Calculated properties

According to HSE06 hybrid DFT, Zr3Ga (P63/mmc) (remark: without LO-TO splitting) has a top zone-centre optical mode of 233 1/cm.

According to EAM (force field), MgCu5 (P-62m) (remark: without LO-TO splitting) has a top zone-centre optical mode of 326 1/cm.

At the r2SCAN meta-GGA level, YAl3N4 (R3m) (remark: without LO-TO splitting) shows a top zone-centre optical mode of 835 1/cm.

At the r2SCAN meta-GGA level, HfTa2N (P4/nmm) (remark: without LO-TO splitting) shows a top zone-centre optical mode of 555 1/cm.